DFT results

| Crystal | Symmetry | Functional | Result |
|---|---|---|---|
| Au8GaGe2 | P2/m | r²SCAN | imaginary part of the interband dielectric function at 3 eV 8.3; imaginary part of the interband dielectric function at 5 eV 5.4 |
| YScIn | I4mm, tetragonal | r²SCAN | imaginary part of the interband dielectric function at 3 eV 13; imaginary part of the interband dielectric function at 5 eV 6.0 |
| CaPd$_4$As$_2$ | P4$_2$/mnm, tetragonal | r²SCAN | imaginary part of the interband dielectric function at 0.5 eV 80; imaginary part of the interband dielectric function at 0.75 eV 73; imaginary part of the interband dielectric function at 1 eV 40; imaginary part of the interband dielectric function at 1.25 eV 28; imaginary part of the interband dielectric function at 1.5 eV 20; imaginary part of the interband dielectric function at 2 eV 14 |
| Zr$_3$CoAl$_3$Si$_2$ | P-62m, hexagonal | r²SCAN | imaginary part of the interband dielectric function at 0.5 eV 51; imaginary part of the interband dielectric function at 0.75 eV 25; imaginary part of the interband dielectric function at 1 eV 22; imaginary part of the interband dielectric function at 1.25 eV 28; imaginary part of the interband dielectric function at 1.5 eV 27; imaginary part of the interband dielectric function at 2 eV 23 |
| SrLaC$_4$ | C2/m, monoclinic | r²SCAN | imaginary part of the interband dielectric function at 3 eV 1.2; imaginary part of the interband dielectric function at 5 eV 2.5 |
| CaCu2Al2 | I4/mmm | r²SCAN | imaginary part of the interband dielectric function at 3 eV 6.1; imaginary part of the interband dielectric function at 5 eV 5.7 |
| Pt$_2$InSn | P-6m2, hexagonal | r²SCAN | imaginary part of the interband dielectric function at 0.5 eV 16; imaginary part of the interband dielectric function at 0.75 eV 7.5; imaginary part of the interband dielectric function at 1 eV 8.3; imaginary part of the interband dielectric function at 1.25 eV 14; imaginary part of the interband dielectric function at 1.5 eV 21; imaginary part of the interband dielectric function at 2 eV 9.8 |
| SnNbS$_2$ | P6$_3$/mmc, hexagonal | r²SCAN | imaginary part of the interband dielectric function at 0.5 eV 19; imaginary part of the interband dielectric function at 0.75 eV 8.3; imaginary part of the interband dielectric function at 1 eV 13; imaginary part of the interband dielectric function at 1.25 eV 8.7; imaginary part of the interband dielectric function at 1.5 eV 8.4; imaginary part of the interband dielectric function at 2 eV 9.3 |
| MgGa$_{12}$Al$_6$ | R-3, rhombohedral | r²SCAN | imaginary part of the interband dielectric function at 3 eV 4.8; imaginary part of the interband dielectric function at 5 eV 0.98 |
| LaIrZn$_2$ | Cmcm, orthorhombic | r²SCAN | imaginary part of the interband dielectric function at 0.5 eV 43; imaginary part of the interband dielectric function at 0.75 eV 38; imaginary part of the interband dielectric function at 1 eV 27; imaginary part of the interband dielectric function at 1.25 eV 21; imaginary part of the interband dielectric function at 1.5 eV 23; imaginary part of the interband dielectric function at 2 eV 18 |
| Sc3Au4Si2 | C2/m | r²SCAN | imaginary part of the interband dielectric function at 0.5 eV 45; imaginary part of the interband dielectric function at 0.75 eV 45; imaginary part of the interband dielectric function at 1 eV 44; imaginary part of the interband dielectric function at 1.25 eV 27; imaginary part of the interband dielectric function at 1.5 eV 18; imaginary part of the interband dielectric function at 2 eV 17 |
| CuAuSb$_3$ | P-6c2, hexagonal | r²SCAN | imaginary part of the interband dielectric function at 0.5 eV 144; imaginary part of the interband dielectric function at 0.75 eV 103; imaginary part of the interband dielectric function at 1 eV 70; imaginary part of the interband dielectric function at 1.25 eV 52; imaginary part of the interband dielectric function at 1.5 eV 35; imaginary part of the interband dielectric function at 2 eV 18 |